Calculated properties

We ran r2SCAN+rVV10 on SnTaMoS6 [P3m1] and found that its cell length a is 3.436 angstrom, its lattice parameter c is 17.68 angstrom, its calculated density is 5.399 g cm⁻³, its average nearest-neighbor distance ⟨dNN⟩ is 2.483 angstrom, its shortest S–neighbor distance in the first coordination shell is 2.452 angstrom and its first-shell S bond distance (max.) is 2.515 angstrom.
We ran DFT (r2SCAN) on MnPdCo3Ni3 [Amm2] and found that its net magnetic moment μ is 1.44 μB per atom.
We ran hybrid DFT (HSE06) on CsPbBr3 [Cmcm] (+2% [100] uniaxial strain) and found that its calculated E_gap is 3.56 eV.
When Pb2HgSnTeSe3 [Pm] (at 1.5 GPa) is calculated with DFT (r2SCAN), the density of electronic states g(E) within roughly 0.2 eV on either side of the Fermi level is 0.120 states/eV per atom.